First-principles data

1. V5Ge3 in P63/mcm: r2SCAN meta-GGA vibrational contribution to the free energy at 50 K 40 meV atom⁻¹, vibrational contribution to the free energy at 100 K 38 meV atom⁻¹, vibrational contribution to the free energy at 200 K 25 meV atom⁻¹, vibrational contribution to the free energy at 298 K 2 meV atom⁻¹, vibrational contribution to the free energy at 600 K -111 meV atom⁻¹, vibrational contribution to the free energy at 1000 K -318 meV atom⁻¹
2. MnP-type RhSi: r2SCAN meta-GGA vibrational contribution to the free energy at 50 K 46 meV atom⁻¹, vibrational contribution to the free energy at 100 K 45 meV atom⁻¹, vibrational contribution to the free energy at 200 K 33 meV atom⁻¹, vibrational contribution to the free energy at 298 K 12 meV atom⁻¹, vibrational contribution to the free energy at 600 K -92 meV atom⁻¹, vibrational contribution to the free energy at 1000 K -289 meV atom⁻¹